r²SCAN gives the (10-10) surface of Sc4Se3S (P-3m1) a surface energy of 0.79 J/m².

r²SCAN predicts that the (130) surface of Ta4Ga2C (Pbam) has a surface energy of 2.39 J/m².

the study of a defect (r2SCAN+rVV10, along one configuration coordinate) predicts that C at the Se position in alpha-As2Se3 has a width of the defect's emission band at half its height, at 300 K of 0.32 eV and a defect's Huang-Rhys factor of 12.6.

HSE06 predicts that Cd2SbI (Pna21) has a calculated least direct gap of 1.50 eV and a calculated band gap with spin-orbit coupling of 1.32 eV.

r2SCAN, against HSE06's band edges predicts that Cr at the Bi position in Bi2MoO6 (Aea2) has a defect's donor level, below the conduction-band bottom of 1.41 eV, a defect's deepest level, from the nearer band edge of 1.41 eV, a peak of the defect's emission of 0.76 eV and a defect's classical barrier to capture of 0.13 eV.

r2SCAN+rVV10 predicts that the K2GeSe3 (101) surface (P-1) has an ionization energy of 4.91 eV.

r2SCAN+rVV10 predicts that FeSi4P4 (P1) has a density of 3.41 g/cm³, an energy above competing phases of -38 meV/atom and a cohesive energy of 4.55 eV/atom.

the study of a defect (r2SCAN+rVV10, against HSE06's band edges) predicts that H in an interstitial position in PrPO4 (P21/c) has a defect's formation energy in mid-gap, under the growth that favours it of 1.84 eV.